When ordered Ba0.5Sr1.5ZrSnO6 (I4mm, #107) is calculated with WC (remark: doubtful: it includes the strain energy of another functional's geometry), the heat of formation is -2.98 eV atom⁻¹. When an atomically thin sheet of ordered GeTe0.25Se0.75 is calculated with GGA-PBE, the valence band maximum below the vacuum level is 4.43 eV. We ran r²SCAN on a (110) surface slab of IrCoAl2 (approx. thickness 8 Å, Ni instead of the outermost Al) and found that its mean density of states in a window of roughly ±0.2 eV centred on E_F is 0.719 states/eV per atom, its near-E_F spin polarization is -41.20 % and its maximum site-projected spin moment is 1.938 Bohr magnetons. When osbornite (TiN) is calculated with r²SCAN, the DOS at E_F is 0.410 states/eV per atom and the average band velocity magnitude at E_F is 7.344 10⁵ m/s. When a neutral P vacancy (site 1 of 4) in In5Ga2P7 (Cm) (28-atom cell) is calculated with rSCAN (remark: doubtful), the net spin magnetic moment per cell is 0.908 Bohr magnetons and the maximum site-projected spin moment is 0.100 Bohr magnetons. Experimentally, Si3N4 (phase not stated) has a mean surface energy of 1.8 J/m² (clean powder surface). When β-Si3N4(0001) surface (P6_3/m, #176) (thickness t = 4.4 Å) is calculated with non-SCC DFTB (tight binding), the surface energy is 1.64 J m-2. When a S substitutional on N in rocksalt InN (Fm-3m, #225) (1 out of 16) is calculated with GGA-PBEsol, the mean density of states in a window of roughly ±0.4 eV centred on E_F is 0.054 states/eV per atom. We ran GGA-PBEsol on AuCdSn2 (P-3m1) and found that its lowest optical-branch frequency at the BZ center (negative for an imaginary mode) is 56.93 cm-1. When CuZn(11-20) surface (R-3m, #166) (thickness t = 7.8 Å) is calculated with GGA-PBEsol, the mean density of states in a window of roughly ±0.2 eV centred on E_F is 0.281 states/eV per atom. In experiments on undoped Cr2O3 (R-3c), the band gap is 3.3 eV (crystalline). When Zn substituting for Cr in Cr2O3 (R-3c) (1 in 16) is calculated with GGA-PBEsol (remark: doubtful: the moment doesn't fit the electron count, so bands are partly filled on this k-mesh), the theoretical largest gap near E_F is 1.263 eV and the theoretical occupied-unoccupied gap is 0.000 eV. We ran LDA on TiTaNbC3 (Cm, #8) (with +0.75% equibiaxial strain applied parallel to (10-10)) and found that its unit-cell parameter a is 5.337 angstrom, its b-axis lattice constant is 3.119 angstrom and its unit-cell edge length c is 7.608 angstrom. Measurements on GaP (F-43m) find an electron affinity of 3.75 eV. We ran HSE06@PBE on 2H-GaP(11-20) surface (thickness t = 7.6 Å) and found that its electron affinity is 3.52 eV. We ran GGA-PBE on ordered NiGe0.5Si0.5(010) surface (P2_1/m, #11) (thickness t = 6.8 Å) and found that its vacuum work function is 4.63 eV. When HfMoCN(11-20) surface (P3m1, #156) (thickness t = 5.9 Å) is calculated with LDA (remark: doubtful: it includes the strain energy of another functional's geometry), the surface energy is 3.20 J m-2. When a Zr substitutional on Nb in NbCo2Ni (P4/mmm, #123) (with 25% zirconium) is calculated with r²SCAN (remark: doubtful: the average over energy may be far from the value at the Fermi level itself, and can even change the other way), the near-E_F spin polarization is -68.00 %. We ran GGA-PBE on orthorhombic WP2(010) surface (thickness t = 5.6 Å) and found that its surface energy is 1.35 J m-2.